Computed values

With r2SCAN+rVV10, we obtain for SnZnSrSe4 (Ama2, #40) a magnetic moment per atom of 0.00 Bohr magnetons per atom.
Calculations on hexagonal LiBH4 (P63mc) with DFT (r2SCAN) yield a magnetic moment per atom of 0.00 Bohr magnetons per atom.
Calculations on Y2PbTe4 (P2/m, #10) with r2SCAN+rVV10 yield a magnetic moment per atom of 0.00 Bohr magnetons per atom.
With DFT (r2SCAN), we obtain for AlAg2Pd2 (I4/mmm, #139) a magnetic moment per atom of 0.00 Bohr magnetons per atom.
Calculations on Sr3GaN3 (P63/m) with r2SCAN+rVV10 yield a magnetic moment per atom of 0.00 Bohr magnetons per atom.
With DFT (r2SCAN), we obtain for cobaltite (cobalt arsenide sulfide) a magnetic moment per atom of 0.00 Bohr magnetons per atom.
Calculations on Li2Zn3F8 (C2/m) with DFT (r2SCAN) yield a magnetic moment per atom of 0.00 Bohr magnetons per atom.
Calculations on HgCdSeS (R3m) with DFT (r2SCAN) yield a magnetic moment per atom of 0.00 Bohr magnetons per atom.
With r2SCAN+rVV10, we obtain for CsP3O8 (P-1) a magnetic moment per atom of 0.00 Bohr magnetons per atom.
Calculations on Ca4Te3S (P4/mmm, #123) with r2SCAN+rVV10 yield a magnetic moment per atom of 0.00 Bohr magnetons per atom.
With r2SCAN+rVV10, we obtain for Sr2Bi2O2Te3 (C2/m) a magnetic moment per atom of 0.00 Bohr magnetons per atom.
Calculations on Hg2GeSe4 (I-42m, #121) with hybrid DFT (HSE06) yield a magnetic moment per atom of 0.00 Bohr magnetons per atom.
With DFT (PBEsol), we obtain for ZnSc2N (P63/mmc, #194) a magnetic moment per atom of 0.00 Bohr magnetons per atom.
With r2SCAN+rVV10, we obtain for VSe5 (P-1) a magnetic moment per atom of 0.00 Bohr magnetons per atom.
With r2SCAN+rVV10, we obtain for AuSbAs (P213, #198) a magnetic moment per atom of 0.00 Bohr magnetons per atom.
Calculations on AlTb2 (Pnma, #62) with DFT (r2SCAN) (remark: 4f moments left out) yield a magnetic moment per atom of 0.00 Bohr magnetons per atom.